Compound; Space group; observed; Theory; Remark; Formation energy [eV per atom]
Sr2RuRhSi2; P-4m2, tetragonal; -; HSE06 hybrid DFT; doubtful: it includes the strain energy of another functional's geometry; -0.80
vacancy-ordered double perovskite Rb2SnCl6; Fm-3m, cubic; formation enthalpy -1529 kJ/mol (single crystal, 298 K); DFT-LDA; -; -1.83
YScIn2N4; Cm; -; PET-OMAD-S (machine-learned potential); -; -0.88
Ta2Ru3; I4/mmm, tetragonal; -; PET-OMat-S (machine-learned potential); -; -0.24
SrLaPt2Sb2; P-3m1, trigonal; -; HSE06 hybrid DFT; -; -1.26
CdHg2Zn2Te5; Imm2, orthorhombic; -; PET-OMAD-S (machine-learned potential); -; -0.28
NiFe2ZnN; P4/mmm, tetragonal; -; r2SCAN meta-GGA; -; -0.11
Ba2AlTaO6; Fm-3m, cubic; -; rSCAN; -; -3.35
BiScO3; R3c, rhombohedral; -; MACE-MPA-0 (machine-learned potential); -; -2.53
Ba2NiZnAs2; P-6m2, hexagonal; -; PET-OMat-S (machine-learned potential); -; -0.71
LuWN3; Pm, monoclinic; -; HSE06 hybrid DFT; doubtful: it includes the strain energy of another functional's geometry; -0.96
TiMoSi2C4; P3m1; -; r²SCAN+SOC; -; 0.01